DFT results

formula & system & functional & remark & result \\
\hline
Mo(110) with no preadsorbed species & band of the antisymmetric deformation of CH3 bonded to Al and Mo (the lower in wavenumber of 2 such; one mode per cell) at the reacting site after the step AlHMe2 → AlMe2* + H*, lateral cell size 1.1 nm² & r2SCAN+rVV10 & such values missed their lab check in r2SCAN+rVV10; the product may have lower forms & vibrational frequency in the harmonic approximation 1322 cm-1; vibrational wavenumber in the harmonic approximation with hydrogen exchanged for deuterium 955 cm-1 \\
gas-phase ligand exchange between CoCl2 and SiH(CH3)3 to form CoHCl and SiCl(CH3)3 & - & ωB97X-D3(BJ) & - & ΔS_rxn at 298 K and 1 bar 4.1 J/(mol K); vibrational zero-point term in ΔrH -5.6 kJ/mol \\
amorphous indium gallium zinc oxide with an atomic ratio of In:Ga:Zn = 3:1:1 & O atom (bonded to 2 In and 1 Zn; to 3 In and 1 Zn without the defect; 3.45 Å from the defect) at interstitial H (charge -1; as a hydroxyl; nearest metals In at 2.6 Å, Zn at 2.8 Å, In at 2.8 Å, In at 2.9 Å and In at 3.0 Å) & r²SCAN & not checked against measurements; a learned potential made the glass; it may ionize in a larger cell; metals trap two of the electrons, and in HSE06 such forms are almost never as stable as charge +1; includes a lasting rearrangement of the glass; without the cell's charged background, about 0.2 eV higher per unit of positive charge; with the core hole its sign may differ & O 1s binding energy shift in the initial-state approximation, relative to the O mean in the pristine film -0.16 eV; defect-induced initial-state shift in the O 1s binding energy of the same atom -0.53 eV \\
OH- and H-passivated Si(100)-2×1 with one of each per dimer, lined up on opposite sides of the dimer row & reaction O-H* + O-Ti(NMe2)3* → (O)2Ti(NMe2)2* + HNMe2 (later ligand exchange; following O-H* + Ti(NMe2)4 → O-Ti(NMe2)3* + HNMe2; the grafted Ti is bonded to one O of the surface), periodic cell with a 1.18 nm² cross section & HSE06-D3(BJ)//r2SCAN+rVV10 & r2SCAN+rVV10 missed its lab check on barriers; may be largely strain; the saddle covers only part of the step & activation energy Ea 0.31 eV; reverse barrier from the adsorbed products 0.69 eV; overall ΔE‡ including the desorption step (greatest rise from any state to any that follows it) 0.38 eV \\